DFT results

Calculations on gaseous Ni(MeCp)H⁺ (doublet, cation of: hydrido(methylcyclopentadienyl)nickel) with ωB97X-D3(BJ) yield a zero-point energy of 3.241 eV.
With rev-vdW-DF2 on r²SCAN+rVV10 geometries, we obtain for one N2 molecule in amorphous SiO2 structure of typical density obtained via bond-switching moves (remark: the same calculation in r2SCAN+rVV10 missed its lab check on average over such films; the glass is a bond-switching model; in some cells the top is approximate, as no saddle converged) a barrier to permeation (highest point of the easiest path through the glass, relative to the free gas, median over 5 cells) of 0.85 eV and a barrier to diffusion (highest point of the easiest path through the glass, relative to the lowest site, median over 5 cells) of 1.02 eV.
With r²SCAN-D4//ωB97X-D3(BJ), we obtain for the electron-induced heterolytic cleavage WO2F → WO2⁺ + F⁻ in the gas phase (remark: not checked against measurements) a thermochemical threshold energy at 0 K of 11.77 eV.
With r2SCAN, we obtain for P at the Σ3 (112)[1-10] symmetric tilt grain boundary in bcc Mo (substituting for Mo 1.4 Å from the boundary plane, one solute atom per 0.73 nm²) (remark: this method missed its lab check) a segregation energy from a substitutional site in bulk Mo (negative if bound) of -0.47 eV.
Calculations on a Co_i center in m-HfO2 (net spin 2 μB at charge +3 and 1 μB at charge +2) with DD-r²SCAN + one-dimensional multiphonon theory with HSE06 coupling (remark: a real capture probably passes through an excited state; the host also self-traps holes; the repulsion is overstated; such values missed their lab check badly, and real capture can be far faster) yield a direct multiphonon capture cross-section at 300 K (hole capture at charge +2) of 4.4e-21 cm².
With r²SCAN+rVV10, we obtain for layered hexagonal (held flat) AlN with Cr on 41.7% of the cation sites (stress-free, one quasi-random Al28Cr20N48 cell) (remark: not checked against measurements; an electronic state is unsure; a structure has almost no gap, so the k-mesh may be too coarse; sensitive to the k-mesh or electronic state) an energy relative to the wurtzite phase of -4.2 meV per formula unit.
With HSE06, we obtain for N migration by the vacancy mechanism in zinc-blende InP in F-43m (path: the lowest for long-range travel, on P's site, paired with a vacancy of P, charge +1) (remark: a rival form or path lies close; the same calculation in r2SCAN missed its lab check) a lowest principal value of the saddle's elastic dipole less the ground state's orientation average (positive if it expands the crystal) of -2.7 eV, a middle principal value of the saddle's elastic dipole less the ground state's orientation average (positive if it expands the crystal) of 4.3 eV and a highest principal value of the saddle's elastic dipole less the ground state's orientation average (positive if it expands the crystal) of 12.8 eV.
Calculations on AlN (wurtzite), Zn content 8.33% and Hf content 8.33% of cation sites ((0001) film at -2% biaxial strain, one quasi-random Al40Zn4Hf4N48 cell, single domain) with PBEsol (remark: not checked against measurements) yield a piezoelectric constant e33 of 1.48 C/m², a piezoelectric constant e31 of -0.80 C/m², a piezoelectric constant e15 of -0.48 C/m² and a piezoelectric constant e31,f of a clamped film of -1.32 C/m².